Relaxed structures from a DFT study of interstitial H near the interface of GeO2 on Ge(110)

They can include metastable forms and reference structures, such as a clean host or a free molecule. Learned potentials proposed many of the starting structures, and made any amorphous part.

A periodic cell (Ge127H5O71, charge +1), relaxed in r2SCAN:
203
Lattice="11.3532 0 0 0 12.0419 0 -0.2367 0.3268 27.2834" pbc="T T T"
Ge 2.783 2.127 0.72
Ge 1.305 0.191 0.812
Ge 8.446 6.117 0.751
Ge 2.64 6.178 0.811
Ge 2.639 10.123 0.76
Ge 8.4 10.126 0.776
Ge 7.079 0.128 0.903
Ge 7.223 3.989 0.911
Ge 8.626 1.974 0.973
Ge 1.346 4.1 0.984
Ge 7.047 8.121 1.011
Ge 1.214 8.151 1.032
Ge 4.253 2.126 2.726
Ge 4.246 6.121 2.747
Ge 5.582 0.074 2.82
Ge 5.701 4.111 2.843
Ge 9.864 6.119 2.819
Ge 4.145 10.12 2.787
Ge 9.811 10.15 2.817
Ge -0.02 0.059 2.89
Ge 9.982 2.094 2.961
Ge 11.316 4.135 2.985
Ge 5.626 8.14 2.974
Ge 11.225 8.151 3.024
Ge 7.011 0.095 4.831
Ge 2.808 2.109 4.763
Ge 2.828 6.121 4.805
Ge 2.804 10.114 4.85
Ge 1.409 0.077 4.869
Ge 8.451 2.097 4.87
Ge 1.414 4.125 4.925
Ge 7.045 4.114 4.885
Ge 8.453 6.121 4.854
Ge 1.383 8.115 4.93
Ge 8.446 10.152 4.853
Ge 7.042 8.133 4.961
Ge 5.619 0.105 6.84
Ge 4.2 2.108 6.808
Ge 4.225 6.127 6.846
Ge 9.888 10.133 6.843
Ge -0.043 0.099 6.857
Ge 9.892 2.105 6.858
Ge -0.045 4.119 6.896
Ge 5.627 4.113 6.875
Ge 9.884 6.119 6.871
Ge -0.051 8.121 6.907
Ge 4.22 10.124 6.858
Ge 5.64 8.126 6.963
Ge 2.768 2.111 8.817
Ge 2.777 10.127 8.846
Ge 7.068 12.143 8.815
Ge 8.483 2.111 8.856
Ge 1.368 4.132 8.898
Ge 7.062 4.112 8.868
Ge 2.795 6.127 8.853
Ge 8.483 6.119 8.906
Ge 1.364 8.115 8.9
Ge 8.475 10.127 8.857
Ge 1.361 12.137 8.868
Ge 7.063 8.116 8.966
Ge 4.209 2.104 10.799
Ge 9.912 2.141 10.849
Ge 5.619 4.111 10.842
Ge 4.236 10.116 10.813
Ge 5.624 12.137 10.781
Ge -0.041 4.149 10.911
Ge 4.209 6.112 10.87
Ge -0.031 8.125 10.919
Ge 9.894 10.112 10.855
Ge -0.062 12.137 10.877
Ge 9.855 6.134 10.965
Ge 5.635 8.116 10.985
Ge 7.152 12.143 12.678
Ge 2.779 2.083 12.79
Ge 8.458 2.145 12.804
Ge 2.901 10.155 12.84
Ge 1.411 12.095 12.837
Ge 1.37 4.097 12.92
Ge 6.942 4.11 12.895
Ge 2.807 6.116 12.893
Ge 1.452 8.15 12.89
Ge 8.483 10.09 12.851
Ge 8.365 6.125 12.979
Ge 6.975 8.161 13.089
Ge 5.851 0.271 14.675
Ge 4.183 2.044 14.783
Ge 9.868 1.96 14.788
Ge -0.04 8.081 14.83
Ge 9.884 10.047 14.839
Ge 4.354 10.383 14.838
Ge -0.06 12.015 14.789
Ge 11.192 4.027 14.867
Ge 5.445 4.147 14.889
Ge 9.893 6.093 14.915
Ge 4.152 6.248 14.968
Ge 5.517 8.276 15.206
O 7.019 0.368 16.061
O 3.066 1.644 16.123
O 6.751 3.978 16.097
H 8.987 10.032 16.077
O 3.14 10.697 16.089
O 2.996 6.195 16.329
O 0.828 4.11 16.355
O 0.802 8.139 16.406
O 0.765 11.938 16.368
O 9.071 6.346 16.494
Ge 8.46 1.242 16.634
Ge 2.459 12.163 16.739
O 6.155 8.218 16.886
H 6.325 11.491 17.202
Ge 2.035 7.295 17.279
O 11.146 1.929 17.724
O 5.628 10.971 17.661
O 9.224 12.058 17.691
Ge 6.917 3.694 17.808
O 8.021 2.366 17.918
Ge 0.24 3.588 17.912
O 2.98 8.534 18.054
Ge 9.14 5.814 18.151
Ge 6.111 9.404 18.205
O 2.723 0.239 18.454
O 10.268 4.544 18.501
O 5.437 3.168 18.584
O 7.564 5.133 18.552
O 1.311 6.348 18.559
Ge 10.423 0.709 18.756
O 7.735 9.351 18.877
O 1.544 3.593 19.062
O 9.471 7.125 19.273
O 0.124 11.513 19.385
O 3.838 5.273 19.465
Ge 2.093 5.158 19.579
O 5.095 9.138 19.607
Ge 3.387 8.897 19.711
Ge 1.809 11.703 19.818
Ge 4.788 3.913 20.015
Ge 8.261 8.149 20.012
O 9.866 1.656 20.109
O 6.886 7.139 20.404
O 2.416 10.175 20.384
O 3.177 7.634 20.896
O 3.679 3.028 21.007
O 6.148 4.356 21.023
O 1.924 0.801 21.135
O 1.526 5.404 21.212
O 7.503 0.672 21.282
O 8.786 8.921 21.504
Ge 9.007 1.491 21.583
Ge 6.619 5.925 21.585
O 4.653 0.437 21.678
Ge 3.321 1.549 21.845
Ge 2.017 6.904 21.944
O 8.709 3.137 22.067
O 0.546 7.814 22.213
O 6.298 10.354 22.231
Ge 6.229 12.104 22.309
O 8.046 5.706 22.625
O 5.31 6.51 22.583
O 10.059 0.888 22.825
Ge 7.73 9.507 22.79
O 0.041 10.468 23.066
Ge 8.457 4.194 23.371
O 2.833 1.88 23.497
O 2.716 6.449 23.486
Ge 0.233 8.837 23.586
H 10.434 5.46 23.671
O 8.581 10.691 23.728
Ge 10.128 11.473 23.745
O 7.219 8.232 23.85
O 6.438 0.754 23.908
Ge 5.722 7.359 24.04
O 10.169 4.61 24.062
O 4.614 3.826 24.331
O 10.117 8.251 24.39
O 4.418 8.405 24.575
O 7.459 3.728 24.696
Ge 3.099 3.052 24.759
O 1.848 4.3 24.834
O 1.514 8.62 24.79
H 4.022 12.308 24.95
Ge 2.053 6.945 25.004
O 0.039 2.35 25.088
Ge 0.174 4.083 25.347
Ge 5.934 4.446 25.279
O 0.374 6.234 25.334
O 6.107 6.172 25.258
Ge 5.488 12.204 25.28
O 10.527 11.755 25.405
O 5.992 10.528 25.561
Ge 10.415 7.388 25.888
Ge 4.751 9.379 26.007
Ge 10.833 1.19 26.319
O 3.204 2.282 26.323
O 9.059 6.459 26.419
O 3.053 6.642 26.384
O 3.367 10.3 26.535
O 5.957 1.01 26.725
O 9.284 1.908 26.757
H 9.043 10.415 26.816
O 5.717 4.049 26.945
O -0.232 4.298 27.032
O 10.962 8.458 27.128
O 5.39 8.3 27.198

A periodic cell (Ge127H5O71, charge -1), relaxed in r2SCAN:
203
Lattice="11.3532 0 0 0 12.0419 0 -0.2367 0.3268 27.2834" pbc="T T T"
Ge 2.871 2.041 0.694
Ge 1.468 4.048 0.837
Ge 7.394 3.998 0.848
Ge 2.688 6.189 0.773
Ge 8.597 6.152 0.771
Ge 8.493 10.136 0.823
Ge 1.404 0.081 0.89
Ge 7.214 0.16 0.896
Ge 2.745 10.059 0.895
Ge 8.805 1.982 0.96
Ge 1.26 8.141 1.115
Ge 7.17 8.12 1.074
Ge 4.319 2.121 2.715
Ge 4.311 6.129 2.714
Ge 5.681 0.096 2.812
Ge 5.79 4.11 2.771
Ge 9.986 6.092 2.85
Ge 0.076 0.045 2.95
Ge 0.138 4.133 2.921
Ge 4.265 10.121 2.862
Ge 9.886 10.157 2.873
Ge 10.116 2.109 2.977
Ge 5.712 8.128 3.011
Ge 11.282 8.156 3.095
Ge 7.089 0.111 4.835
Ge 2.893 2.115 4.776
Ge 2.914 6.116 4.802
Ge 1.49 0.082 4.922
Ge 8.537 2.112 4.862
Ge 1.49 4.126 4.926
Ge 7.098 4.112 4.853
Ge 8.53 6.103 4.857
Ge 2.884 10.119 4.896
Ge 8.502 10.156 4.888
Ge 1.467 8.113 4.968
Ge 7.122 8.12 4.992
Ge 5.68 0.117 6.844
Ge 4.253 2.113 6.831
Ge 0.013 0.107 6.889
Ge 9.946 2.115 6.872
Ge 0.02 4.123 6.901
Ge 5.686 4.114 6.862
Ge 4.279 6.128 6.857
Ge 9.939 6.116 6.882
Ge 0.006 8.123 6.928
Ge 4.287 10.129 6.898
Ge 9.943 10.138 6.872
Ge 5.7 8.123 6.986
Ge 7.107 0.111 8.828
Ge 2.807 2.118 8.838
Ge 8.527 2.12 8.87
Ge 1.404 4.138 8.92
Ge 7.099 4.118 8.868
Ge 2.834 6.134 8.86
Ge 8.524 6.124 8.912
Ge 1.402 8.123 8.925
Ge 2.819 10.135 8.874
Ge 8.515 10.133 8.881
Ge 1.395 12.144 8.905
Ge 7.101 8.121 8.997
Ge 4.224 2.116 10.831
Ge 5.64 4.122 10.839
Ge 5.642 12.147 10.785
Ge 9.93 2.151 10.88
Ge -0.017 4.157 10.937
Ge 4.231 6.123 10.883
Ge -0.005 8.133 10.939
Ge 4.251 10.126 10.854
Ge 9.91 10.117 10.889
Ge -0.046 12.144 10.906
Ge 9.879 6.143 10.97
Ge 5.659 8.127 11.016
Ge 7.153 12.153 12.684
Ge 2.769 2.095 12.819
Ge 8.457 2.157 12.829
Ge 6.945 4.129 12.895
Ge 2.824 6.127 12.905
Ge 1.456 8.156 12.918
Ge 8.483 10.101 12.882
Ge 2.901 10.166 12.88
Ge 1.405 12.107 12.873
Ge 1.366 4.119 12.966
Ge 8.376 6.14 12.972
Ge 6.969 8.168 13.139
Ge 5.831 0.279 14.667
Ge 9.836 1.996 14.835
Ge 4.17 2.051 14.807
Ge -0.056 8.109 14.847
Ge -0.072 12.062 14.827
Ge 11.174 4.057 14.924
Ge 5.432 4.151 14.881
Ge 9.855 6.129 14.93
Ge 9.883 10.082 14.868
Ge 4.33 10.398 14.893
Ge 4.116 6.249 15.008
Ge 5.482 8.282 15.273
O 7.034 0.364 16.015
O 6.742 3.9 16.07
H 8.993 10.05 16.11
O 3.085 10.718 16.117
O 3.11 1.653 16.192
O 2.842 6.163 16.259
O 0.789 4.053 16.427
O 8.88 6.445 16.409
O 0.781 8.199 16.421
O 0.752 12.026 16.404
Ge 8.417 1.268 16.679
Ge 2.445 12.19 16.8
O 6.08 8.242 16.963
H 6.306 11.525 17.141
Ge 1.954 7.259 17.289
O 5.562 11.02 17.54
O 9.134 12.06 17.732
O 10.962 1.942 17.766
Ge 6.789 3.669 17.803
Ge 0.041 3.604 17.944
O 7.867 2.326 17.98
O 3.017 8.41 18.04
Ge 8.909 5.886 18.066
Ge 6.017 9.496 18.227
O 9.983 4.548 18.272
O 2.651 0.253 18.523
O 5.258 3.163 18.475
O 7.355 5.17 18.487
O 1.098 6.367 18.53
Ge 10.287 0.728 18.845
O 7.636 9.488 18.9
O 9.277 7.171 19.191
O 1.164 3.653 19.253
O 3.53 5.185 19.268
O 0.03 11.55 19.417
Ge 1.826 5.213 19.641
O 4.951 9.383 19.61
Ge 3.297 8.893 19.699
Ge 4.51 3.88 19.881
Ge 1.711 11.699 19.874
Ge 8.089 8.194 19.98
O 9.72 1.658 20.193
O 6.622 7.249 20.152
O 2.211 10.095 20.318
O 3.113 7.578 20.82
O 3.49 2.909 20.876
O 5.758 4.514 20.886
O 7.507 12.265 21.231
O 1.872 0.699 21.254
O 1.432 5.501 21.301
Ge 6.314 6.065 21.376
O 8.646 8.845 21.501
O 4.619 0.4 21.62
Ge 8.713 1.445 21.584
Ge 3.287 1.506 21.895
O 7.747 2.854 21.887
Ge 1.973 6.999 22.011
O 7.782 5.736 22.24
O 0.592 8.045 22.186
Ge 6.147 11.944 22.289
O 6.146 10.186 22.365
O 5.17 6.783 22.478
O 10.025 4.201 22.572
Ge 7.674 9.444 22.848
O 9.762 1.051 22.937
Ge 8.328 4.192 22.862
O -0.065 10.64 22.963
H 10.566 4.231 23.4
O 2.895 1.863 23.549
O 2.673 6.561 23.55
Ge 0.268 9.051 23.574
O 8.514 10.682 23.707
Ge 10.008 11.571 23.734
O 6.411 0.66 23.848
O 7.252 8.157 23.935
Ge 5.694 7.369 24.024
O 4.816 3.565 24.317
O 7.682 3.986 24.488
O 10.207 8.469 24.465
O 4.457 8.477 24.615
O 1.643 8.929 24.68
Ge 3.236 2.987 24.879
Ge 6.107 4.384 25.144
Ge 2.133 7.253 25.056
H 4.091 12.219 25.064
Ge 0.251 3.924 25.188
O 2.114 4.264 25.183
O 5.899 6.112 25.184
Ge 5.575 12.157 25.307
O 0.603 2.089 25.379
O 10.454 11.702 25.403
O 0.573 6.543 25.541
O 6.093 10.5 25.674
Ge 10.543 7.561 25.933
Ge 4.851 9.341 26.098
Ge 11.002 1.038 26.365
O 3.5 2.147 26.423
O 3.159 7.013 26.448
O 9.172 6.633 26.454
O 6.199 1.018 26.661
O 3.501 10.273 26.691
O 9.494 1.873 26.789
O 5.986 4.005 26.835
H 9.15 10.414 26.877
O -0.098 4.259 26.989
O 5.564 8.232 27.219
O 11.023 8.65 27.219

A periodic cell (Ge127H5O71, net moment 1 μB), relaxed in r2SCAN:
203
Lattice="11.3532 0 0 0 12.0419 0 -0.2367 0.3268 27.2834" pbc="T T T"
Ge 2.797 2.132 0.693
Ge 8.5 6.133 0.731
Ge 2.629 6.213 0.81
Ge 8.418 10.123 0.791
Ge 7.096 0.126 0.878
Ge 1.371 0.151 0.867
Ge 8.681 1.952 0.914
Ge 7.275 3.983 0.86
Ge 1.352 4.109 0.852
Ge 2.686 10.085 0.856
Ge 7.086 8.113 1.031
Ge 1.193 8.177 1.102
Ge 4.27 2.148 2.706
Ge 4.257 6.127 2.739
Ge 5.623 0.104 2.821
Ge 5.742 4.119 2.81
Ge 9.874 6.103 2.821
Ge 4.21 10.133 2.832
Ge 9.814 10.164 2.84
Ge 0.01 0.053 2.917
Ge 10.003 2.09 2.935
Ge -0.001 4.131 2.904
Ge 5.654 8.132 2.982
Ge 11.2 8.148 3.071
Ge 7.026 0.115 4.847
Ge 2.838 2.111 4.764
Ge 2.849 6.111 4.807
Ge 1.433 0.084 4.893
Ge 8.48 2.104 4.865
Ge 1.425 4.12 4.883
Ge 7.056 4.114 4.88
Ge 8.472 6.111 4.863
Ge 1.404 8.112 4.944
Ge 2.827 10.115 4.871
Ge 8.449 10.16 4.872
Ge 7.063 8.128 4.97
Ge 4.208 2.116 6.829
Ge -0.022 0.098 6.88
Ge 5.632 0.11 6.859
Ge 9.912 2.109 6.865
Ge -0.02 4.117 6.882
Ge 5.644 4.109 6.883
Ge 4.235 6.124 6.863
Ge 9.902 6.118 6.884
Ge -0.03 8.119 6.926
Ge 4.239 10.123 6.881
Ge 9.904 10.135 6.859
Ge 5.659 8.117 6.974
Ge 2.783 2.106 8.845
Ge 7.081 12.144 8.836
Ge 8.5 2.108 8.869
Ge 1.375 4.128 8.905
Ge 7.075 4.112 8.882
Ge 2.809 6.117 8.876
Ge 8.505 6.112 8.924
Ge 1.379 8.111 8.924
Ge 2.796 10.121 8.872
Ge 8.491 10.121 8.877
Ge 1.376 12.135 8.895
Ge 7.078 8.11 8.98
Ge 4.219 2.103 10.835
Ge 4.254 10.108 10.842
Ge 5.639 12.132 10.81
Ge 9.921 2.136 10.874
Ge -0.033 4.145 10.929
Ge 5.633 4.107 10.864
Ge 4.218 6.108 10.905
Ge -0.013 8.115 10.947
Ge 9.908 10.104 10.88
Ge -0.049 12.13 10.905
Ge 9.861 6.134 10.998
Ge 5.655 8.103 11.01
Ge 7.163 12.132 12.713
Ge 2.789 2.077 12.831
Ge 8.464 2.136 12.833
Ge 6.948 4.106 12.923
Ge 2.82 6.103 12.938
Ge 1.464 8.141 12.923
Ge 2.916 10.146 12.867
Ge 8.497 10.077 12.879
Ge 1.422 12.088 12.867
Ge 1.37 4.089 12.951
Ge 8.377 6.118 13.021
Ge 6.983 8.155 13.127
Ge 5.856 0.257 14.71
Ge 9.864 1.939 14.824
Ge 4.193 2.036 14.822
Ge -0.048 12.001 14.82
Ge 11.186 4.01 14.9
Ge 5.455 4.142 14.922
Ge -0.026 8.064 14.864
Ge 9.896 10.032 14.87
Ge 4.364 10.365 14.861
Ge 9.897 6.086 14.963
Ge 4.16 6.249 15.021
Ge 5.54 8.266 15.257
O 7 0.358 16.121
O 6.775 3.98 16.126
H 8.998 10.016 16.109
O 3.166 10.666 16.138
O 3.098 1.618 16.18
O 0.814 4.087 16.401
O 3.028 6.19 16.413
O 0.816 8.129 16.447
O 0.782 11.932 16.4
O 9.111 6.343 16.564
Ge 8.453 1.221 16.68
Ge 2.477 12.134 16.771
O 6.132 8.226 16.96
Ge 2.04 7.291 17.331
H 6.311 11.493 17.28
O 11.123 1.9 17.786
Ge 6.929 3.694 17.835
O 5.638 10.991 17.791
O 9.194 12.042 17.761
O 8.026 2.361 17.962
Ge 0.226 3.557 17.952
O 2.947 8.536 18.145
Ge 9.158 5.803 18.217
Ge 6.107 9.403 18.281
O 2.727 12.234 18.491
O 5.429 3.197 18.595
O 10.288 4.535 18.58
O 7.577 5.124 18.596
O 1.314 6.349 18.624
Ge 10.395 0.685 18.825
O 7.729 9.326 18.954
O 1.558 3.564 19.079
O 9.475 7.11 19.35
O 0.11 11.472 19.401
O 3.838 5.299 19.514
Ge 2.099 5.124 19.594
O 5.087 9.109 19.683
Ge 3.381 8.899 19.79
Ge 1.787 11.682 19.843
Ge 4.801 3.932 20.039
Ge 8.249 8.117 20.086
O 9.908 1.612 20.212
O 6.879 7.101 20.472
O 2.399 10.172 20.459
O 3.656 3.052 21.003
O 3.167 7.667 21.033
O 1.9 0.815 21.13
O 6.151 4.334 21.062
O 1.515 5.378 21.236
O 7.494 0.719 21.325
O 4.661 0.439 21.537
O 8.762 8.909 21.573
Ge 8.968 1.592 21.65
Ge 6.652 5.88 21.665
Ge 3.335 1.535 21.792
Ge 1.878 6.931 21.893
O 8.679 3.252 22.033
O 0.445 7.868 22.132
O 6.263 10.364 22.206
Ge 6.192 12.115 22.289
O 5.303 6.469 22.631
O 8.055 5.748 22.717
Ge 7.682 9.532 22.819
O -0.103 10.566 22.889
O 9.925 1.037 23.002
Ge 8.625 4.254 23.443
O 2.948 1.805 23.478
Ge 0.177 8.964 23.468
O 2.478 6.381 23.558
O 8.485 10.778 23.719
Ge 10.05 11.527 23.748
H 2.168 5.402 23.81
O 6.26 0.768 23.895
O 7.169 8.286 23.913
O 10.223 4.516 24.123
Ge 5.735 7.319 24.08
O 4.559 3.941 24.321
O 10.148 8.454 24.426
O 1.762 4.225 24.538
O 1.662 8.907 24.45
O 7.461 3.705 24.635
O 4.36 8.319 24.592
Ge 3.104 3.034 24.697
H 3.9 12.236 25.047
O 0.294 2.117 25.149
Ge 2.1 7.338 25.084
Ge 0.093 3.853 25.173
Ge 5.97 4.415 25.245
O 6.142 6.149 25.295
Ge 5.383 12.163 25.288
O 0.535 6.564 25.441
O 10.536 11.635 25.407
O 5.923 10.49 25.503
Ge 10.481 7.543 25.899
Ge 4.741 9.318 26.027
O 3.213 2.343 26.28
Ge 10.914 1.032 26.358
O 9.134 6.597 26.421
O 3.107 6.888 26.414
O 3.325 10.167 26.575
O 5.909 0.955 26.721
O 9.418 1.901 26.729
O -0.141 4.332 26.835
H 9.051 10.411 26.825
O 5.757 4 26.912
O 11.035 8.669 27.109
O 5.484 8.252 27.157

A periodic cell (Ge127H5O71, charge -1), relaxed in r2SCAN:
203
Lattice="11.3532 0 0 0 12.0419 0 -0.2367 0.3268 27.2834" pbc="T T T"
Ge 2.828 2.019 0.661
Ge 2.646 6.088 0.741
Ge 1.357 3.978 0.782
Ge 7.369 3.952 0.799
Ge 8.559 6.112 0.795
Ge 8.448 10.081 0.826
Ge 1.416 0.015 0.913
Ge 8.756 1.906 0.936
Ge 2.728 9.981 0.891
Ge 7.151 0.09 0.976
Ge 1.237 8.063 1.078
Ge 7.119 8.066 1.075
Ge 4.278 2.066 2.695
Ge 5.766 4.04 2.738
Ge 4.27 6.049 2.693
Ge 5.636 0.035 2.874
Ge 0.095 4.071 2.904
Ge 9.962 6.04 2.854
Ge 4.23 10.055 2.867
Ge 9.868 10.097 2.858
Ge 0.052 12.036 2.949
Ge 10.072 2.05 2.958
Ge 5.661 8.059 3.004
Ge 11.272 8.096 3.074
Ge 2.864 2.059 4.764
Ge 7.071 4.05 4.829
Ge 2.883 6.05 4.789
Ge 8.509 2.05 4.856
Ge 1.454 4.064 4.909
Ge 8.501 6.045 4.851
Ge 2.847 10.06 4.894
Ge 8.477 10.093 4.875
Ge 1.459 12.07 4.924
Ge 7.061 12.091 4.868
Ge 1.439 8.05 4.958
Ge 7.09 8.058 4.975
Ge 4.229 2.055 6.819
Ge 5.663 4.054 6.844
Ge 4.254 6.067 6.842
Ge 9.92 2.057 6.865
Ge -0.006 4.064 6.887
Ge 9.912 6.055 6.873
Ge -0.021 8.06 6.918
Ge 4.259 10.07 6.888
Ge 9.918 10.075 6.863
Ge -0.016 12.09 6.889
Ge 5.653 12.098 6.865
Ge 5.673 8.064 6.973
Ge 2.785 2.059 8.826
Ge 2.814 6.074 8.849
Ge 7.087 12.093 8.841
Ge 8.503 2.062 8.865
Ge 1.383 4.079 8.903
Ge 7.075 4.059 8.855
Ge 8.5 6.064 8.9
Ge 1.38 8.062 8.912
Ge 2.795 10.076 8.862
Ge 8.493 10.073 8.873
Ge 1.373 12.086 8.9
Ge 7.078 8.061 8.983
Ge 4.206 2.056 10.818
Ge 5.62 4.062 10.829
Ge 4.233 10.069 10.836
Ge 5.625 12.089 10.796
Ge 9.91 2.093 10.872
Ge -0.037 4.097 10.915
Ge 4.211 6.064 10.874
Ge -0.025 8.075 10.925
Ge 9.894 10.061 10.878
Ge -0.062 12.088 10.904
Ge 9.86 6.084 10.955
Ge 5.638 8.069 11.001
Ge 7.141 12.101 12.694
Ge 2.761 2.032 12.809
Ge 8.446 2.102 12.829
Ge 1.349 4.049 12.938
Ge 6.927 4.07 12.886
Ge 2.795 6.063 12.892
Ge 1.442 8.102 12.9
Ge 8.472 10.049 12.873
Ge 2.892 10.109 12.86
Ge 1.393 12.046 12.87
Ge 8.354 6.084 12.951
Ge 6.959 8.116 13.117
Ge 5.838 0.231 14.69
Ge 9.824 1.929 14.838
Ge 4.161 1.995 14.802
Ge -0.073 8.05 14.821
Ge -0.076 12 14.832
Ge 11.157 3.995 14.884
Ge 5.415 4.1 14.874
Ge 9.848 6.065 14.891
Ge 9.87 10.026 14.861
Ge 4.326 10.352 14.868
Ge 4.102 6.199 14.982
Ge 5.46 8.225 15.23
O 3.036 10.668 16.046
O 7.016 0.317 16.067
O 6.726 3.856 16.066
H 8.982 9.995 16.106
O 3.089 1.598 16.178
O 2.89 6.159 16.293
O 0.786 4.052 16.376
O 8.895 6.346 16.39
O 0.755 8.14 16.398
O 0.734 11.974 16.418
Ge 8.422 1.211 16.706
Ge 2.436 12.129 16.785
O 5.996 8.146 16.943
H 6.236 11.459 17.154
Ge 1.955 7.253 17.279
O 5.476 10.925 17.479
O 10.99 1.931 17.736
Ge 6.798 3.633 17.797
O 9.158 12.044 17.796
Ge 0.096 3.588 17.914
O 7.891 2.305 17.985
Ge 8.953 5.828 18.057
O 2.932 8.467 18.053
Ge 5.946 9.413 18.189
O 10.072 4.544 18.349
O 5.266 3.147 18.486
O 7.399 5.119 18.483
O 1.138 6.331 18.52
O 2.702 12.221 18.502
O 7.591 9.456 18.797
Ge 10.349 0.733 18.856
O 1.304 3.612 19.15
O 9.291 7.163 19.137
O 3.624 5.244 19.323
O 0.089 11.547 19.423
Ge 1.897 5.182 19.612
O 4.933 9.299 19.612
Ge 3.262 8.871 19.723
Ge 4.569 3.894 19.903
Ge 8.08 8.182 19.885
Ge 1.768 11.699 19.887
O 6.618 7.225 20.067
O 9.885 1.687 20.218
O 2.259 10.114 20.401
O 3.045 7.551 20.829
O 3.454 3.042 20.907
O 5.893 4.436 20.888
O 1.95 0.736 21.234
O 1.382 5.443 21.247
Ge 6.35 6.05 21.314
O 8.657 8.916 21.364
O 7.518 1.186 21.544
O 4.748 0.683 21.687
Ge 9.129 1.819 21.767
Ge 3.299 1.618 21.91
Ge 1.916 6.919 22.004
O 9.23 3.523 22.052
O 7.852 5.913 22.143
O 6.357 10.617 22.094
O 0.533 7.953 22.231
Ge 6.288 0.308 22.413
O 5.179 6.747 22.409
Ge 7.704 9.648 22.654
O 10.111 1.092 23.013
O 0.087 10.594 22.994
Ge 8.634 4.712 23.162
H 9.582 6.695 23.36
O 2.651 6.46 23.519
O 8.617 10.835 23.511
O 2.861 1.93 23.557
Ge 0.318 8.993 23.62
O 7.194 8.381 23.721
Ge 10.176 11.562 23.735
O 9.825 5.847 23.767
Ge 5.733 7.439 23.904
O 6.394 0.794 24.084
O 4.666 3.811 24.29
O 7.544 3.905 24.277
O 10.209 8.49 24.487
O 4.46 8.45 24.566
O 1.674 8.78 24.717
Ge 3.143 3.092 24.863
O 6.167 6.215 25.046
Ge 0.039 3.757 25.129
O 1.902 4.262 25.113
Ge 6.073 4.472 25.061
Ge 2.087 7.066 25.054
H 3.982 12.194 25.055
O 0.595 1.982 25.446
O 10.504 11.57 25.434
Ge 5.444 12.154 25.406
O 0.521 6.46 25.605
O 6.038 10.498 25.642
Ge 10.492 7.493 25.922
Ge 4.833 9.297 26.064
Ge 10.99 0.92 26.417
O 3.482 2.257 26.391
O 3.165 6.825 26.409
O 9.089 6.633 26.466
O 5.983 4.056 26.742
O 3.476 10.205 26.678
O 9.433 1.697 26.788
O 5.918 0.929 26.868
H 9.079 10.373 26.861
O -0.235 4.158 26.972
O 5.548 8.182 27.177
O 10.977 8.582 27.218
